{"compound": "reaction Ru(CH2CHCH2)2(cod)* → Ru(CH2CHCH2)(CH2CCH2)(cod)* + H* on Ru(0001)", "system": "cod: 1,5-cyclooctadiene", "method": "harmonic transition-state theory on rev-vdW-DF2", "remark": "this method missed its lab check on barriers; a bond is so stretched that an adsorbate may be little more than its pieces; it probably has a faster way to split", "base-10 logarithm of the per-site reverse rate constant in s⁻¹ at 300 °C and unit coverages": -8.8}
{"compound": "reaction Ti(N(CH3)2)2(Cp)* → Ti(N(CH3)2)2* + (Cp)* on Si-terminated C54-TiSi2(111)", "method": "harmonic transition-state theory on rev-vdW-DF2", "remark": "this method missed its lab check on barriers; the surface itself rearranges; the barrier may be too low, as DFT didn't follow the whole path; DFT didn't follow the whole path", "base-10 logarithm of the per-site reverse rate constant in s⁻¹ at 300 °C and unit coverages": 5.3}
{"compound": "AlHI(ads) → AlI(ads) + H(ads) on CoAl(110) with mixed Al/Co termination", "method": "harmonic transition-state theory on optB88-vdW//rev-vdW-DF2", "remark": "the same calculation in rev-vdW-DF2 missed its lab check on barriers", "base-10 logarithm of the per-site reverse rate constant in s⁻¹ at 300 °C and unit coverages": 11.7}
{"compound": "Al(CH₃)₃(ads) + TiCl₄(ads) → Al(CH₃)₃Cl(ads) + TiCl₃(ads) on Al-terminated γ-TiAl(110)", "method": "harmonic transition-state theory on RPBE//rev-vdW-DF2", "remark": "may include the slab's own magnetism; only an estimate, as no saddle converged; further bonds break past the saddle", "base-10 logarithm of the per-site reverse rate constant in s⁻¹ at 300 °C and unit coverages": -2.6}
{"compound": "the reaction ZrI4* + SiCl3* → ZrI3* + SiCl3I* on Si-terminated ZrSi2(021) (axes c < a < b)", "method": "harmonic transition-state theory on r²SCAN+rVV10//rev-vdW-DF2", "remark": "the same calculation in rev-vdW-DF2 missed its lab check on barriers; close to its periodic image, so may depend on the cell's size; a lower minimum than the products' lies just after the saddle", "base-10 logarithm of the per-site reverse rate constant in s⁻¹ at 300 °C and unit coverages": 13.1}
{"compound": "CCC* → C2* + C* on Al/Sc-terminated Al₃Sc(111)", "method": "harmonic transition-state theory on optB88-vdW//rev-vdW-DF2", "remark": "the same calculation in rev-vdW-DF2 missed its lab check on barriers; an adsorbed atom has sunk below the surface; the surface itself rearranges", "base-10 logarithm of the per-site reverse rate constant in s⁻¹ at 300 °C and unit coverages": -1.0}
{"compound": "SiHF₃* dissociation to SiF₃* + H* on Si-terminated IrSi(011) (cell axes ordered b < a < c)", "method": "harmonic transition-state theory on RPBE//rev-vdW-DF2", "base-10 logarithm of the per-site reverse rate constant in s⁻¹ at 300 °C and unit coverages": 2.1, "log10 of the reaction probability per gas-surface collision at 300 °C": -7.1}
{"compound": "the reaction Mo(NH2)Cl* → Mo(NH)Cl* + H* on Mo/N-terminated β-Mo2N(001)", "method": "harmonic transition-state theory on optB88-vdW//rev-vdW-DF2", "remark": "the same calculation in rev-vdW-DF2 missed its lab check on barriers", "base-10 logarithm of the per-site reverse rate constant in s⁻¹ at 300 °C and unit coverages": 1.8}
{"compound": "reaction Ir(cod)(Cp)* → Ir(cod)* + (Cp)* on Ir(111)", "system": "cod: 1,5-cyclooctadiene", "method": "harmonic transition-state theory on RPBE//rev-vdW-DF2", "remark": "the saddle is mainly another motion than the bond's breaking", "base-10 logarithm of the per-site reverse rate constant in s⁻¹ at 300 °C and unit coverages": -15.7, "log10 of the reaction probability per gas-surface collision at 300 °C": -19.4}
{"compound": "elementary step *SiBr → *Br + *Si on the Si-terminated tetragonal MoSi₂(112) surface", "method": "harmonic transition-state theory on RPBE//rev-vdW-DF2", "base-10 logarithm of the per-site reverse rate constant in s⁻¹ at 300 °C and unit coverages": 4.4}
{"compound": "the reaction MoO2(acac)2* + O* → MoO2(CH3C(O)CC(CH3)O)(acac)* + OH* on Mo(110)", "system": "acac: acetylacetonate", "method": "harmonic transition-state theory on optB88-vdW//rev-vdW-DF2", "remark": "the same calculation in rev-vdW-DF2 missed its lab check on barriers; close to its periodic image, so may depend on the cell's size", "base-10 logarithm of the per-site reverse rate constant in s⁻¹ at 300 °C and unit coverages": 4.8}
{"compound": "AlH(CH₃)Cl(ads) → Al(CH₃)Cl(ads) + H(ads) on IrAl(110) with mixed Al/Ir termination", "method": "harmonic transition-state theory on r²SCAN+rVV10//rev-vdW-DF2", "remark": "the same calculation in rev-vdW-DF2 missed its lab check on barriers; no saddle was found on the path", "base-10 logarithm of the per-site reverse rate constant in s⁻¹ at 300 °C and unit coverages": 11.9, "log10 of the reaction probability per gas-surface collision at 300 °C": 0.0}
{"compound": "the reaction SiI2* → SiI* + I* on Si-terminated TaSi2(10-12)", "method": "harmonic transition-state theory on rev-vdW-DF2", "remark": "this method missed its lab check on barriers; the surface itself rearranges", "base-10 logarithm of the per-site reverse rate constant in s⁻¹ at 300 °C and unit coverages": 4.5}
{"compound": "*AlBrI → *AlBr + *I on Al₃Ta(110) (Al-terminated)", "method": "harmonic transition-state theory on rev-vdW-DF2", "remark": "this method missed its lab check on barriers; the surface itself rearranges", "base-10 logarithm of the per-site reverse rate constant in s⁻¹ at 300 °C and unit coverages": 10.8}
{"compound": "formation of ScI₂* and I* from adsorbed ScI₃ on (010)-oriented ScSi with Sc/Si surface termination (Miller indices for c < a < b)", "method": "harmonic transition-state theory on RPBE//rev-vdW-DF2", "remark": "the program warned about an electronic state", "base-10 logarithm of the per-site reverse rate constant in s⁻¹ at 300 °C and unit coverages": 9.0}
{"compound": "*CH₃O → *CH₃ + *O on NbSi₂(10-12) (Si-terminated)", "method": "harmonic transition-state theory on rev-vdW-DF2", "remark": "this method missed its lab check on barriers; the surface itself rearranges; a structure isn't fully relaxed", "base-10 logarithm of the per-site reverse rate constant in s⁻¹ at 300 °C and unit coverages": -8.9}
{"compound": "reaction SiH3Cl* → SiH3* + Cl* on Si-terminated NiSi2(111) precovered with 3.3 (EtCp) per nm²", "system": "in-plane cell area 1.54 nm²", "method": "harmonic transition-state theory on optB88-vdW//rev-vdW-DF2", "remark": "the same calculation in rev-vdW-DF2 missed its lab check on clean surfaces' barriers; the layer rearranges into a lower form than its reference; the layer has a lower arrangement that the search missed; the barrier may be too high, as the path starts above the reactants' lowest state; the surface itself rearranges; the search may have missed a lower arrangement of the layer", "base-10 logarithm of the per-site reverse rate constant in s⁻¹ at 300 °C and unit coverages": 0.0}
{"compound": "CCN dissociation into CN and atomic C on the Al-terminated (001) surface of θ-CuAl₂", "method": "harmonic transition-state theory on r²SCAN+rVV10//rev-vdW-DF2", "remark": "the same calculation in rev-vdW-DF2 missed its lab check on barriers; the surface itself rearranges; a lower minimum than the products' lies just after the saddle", "base-10 logarithm of the per-site reverse rate constant in s⁻¹ at 300 °C and unit coverages": 2.4}
{"compound": "surface step HCl* + O* → OH* + Cl* over Co/Si-terminated CoSi₂(110)", "method": "harmonic transition-state theory on optB88-vdW//rev-vdW-DF2", "remark": "the same calculation in rev-vdW-DF2 missed its lab check on barriers", "base-10 logarithm of the per-site reverse rate constant in s⁻¹ at 300 °C and unit coverages": 10.6}
{"compound": "elementary step SiH₃SiH₂SiH₂* → SiH₃SiH₂* + SiH₂* on CoSi(100) with mixed Co/Si termination", "method": "harmonic transition-state theory on rev-vdW-DF2", "remark": "this method missed its lab check on barriers; only an estimate, as no saddle converged", "base-10 logarithm of the per-site reverse rate constant in s⁻¹ at 300 °C and unit coverages": 8.1}
{"compound": "I atom transfer from adsorbed WO₂I₂ to the Si-terminated (112) surface of tetragonal WSi₂, leaving WO₂I*", "method": "harmonic transition-state theory on optB88-vdW//rev-vdW-DF2", "remark": "the same calculation in rev-vdW-DF2 missed its lab check on barriers; the saddle is mainly another motion than the bond's breaking", "base-10 logarithm of the per-site reverse rate constant in s⁻¹ at 300 °C and unit coverages": 2.6, "log10 of the reaction probability per gas-surface collision at 300 °C": 0.0}
{"compound": "the reaction AlHCl2* → AlHCl* + Cl* on Rh(111)", "method": "harmonic transition-state theory on RPBE//rev-vdW-DF2", "remark": "a bond is so stretched that an adsorbate may be little more than its pieces", "base-10 logarithm of the per-site reverse rate constant in s⁻¹ at 300 °C and unit coverages": 10.1}
{"compound": "elementary step Hf(NH₂)Cl₂* → HfCl₂* + NH₂* on HfN(100) with mixed Hf/N termination", "method": "harmonic transition-state theory on RPBE//rev-vdW-DF2", "remark": "the program warned about an electronic state", "base-10 logarithm of the per-site reverse rate constant in s⁻¹ at 300 °C and unit coverages": 9.0}
{"compound": "I2* dissociation to 2 I* on Co(0001)", "method": "harmonic transition-state theory on RPBE//rev-vdW-DF2", "remark": "no saddle, as the path falls straight to the products; a reactant or product has no intact minimum", "base-10 logarithm of the per-site reverse rate constant in s⁻¹ at 300 °C and unit coverages": -7.2}
{"compound": "reaction Ni(iPr-dad)2* → Ni(CH3CH(CH3)NCHCHNC(CH3)CH3)(iPr-dad)* + H* on Ni/Si-terminated NiSi(111) precovered with 13.0 Si per nm²", "system": "1.54 nm² cell, iPr-dad: 1,4-diisopropyl-1,4-diazabutadiene", "method": "harmonic transition-state theory on optB88-vdW//rev-vdW-DF2", "remark": "the same calculation in rev-vdW-DF2 missed its lab check on clean surfaces' barriers; the surface itself rearranges; the search may have missed a lower arrangement of the layer", "base-10 logarithm of the per-site reverse rate constant in s⁻¹ at 300 °C and unit coverages": -8.8}
{"compound": "reaction CH3C* → CH3* + C* on Si-terminated TiSi(210) (axes b < c < a)", "method": "harmonic transition-state theory on rev-vdW-DF2", "remark": "this method missed its lab check on barriers; the surface itself rearranges", "base-10 logarithm of the per-site reverse rate constant in s⁻¹ at 300 °C and unit coverages": 3.2}
{"compound": "reaction NH* → H* + N* on Al/Ni-terminated NiAl(110) precovered with 10.7 O per nm²", "system": "in-plane cell area 0.94 nm²", "method": "harmonic transition-state theory on optB88-vdW//rev-vdW-DF2", "remark": "the same calculation in rev-vdW-DF2 missed its lab check on clean surfaces' barriers; the surface itself rearranges", "base-10 logarithm of the per-site reverse rate constant in s⁻¹ at 300 °C and unit coverages": 3.7}